Computed values

Task: estimate the DFT-PBE result for monoclinic Cu5Ni2 [C2/m] ((001) biaxial strain, ε = -2%).
Answer: longest center-to-vertex distance in the Ni coordination polyhedron 2.591 Å and strain component in the direction normal to (001) 2.209 %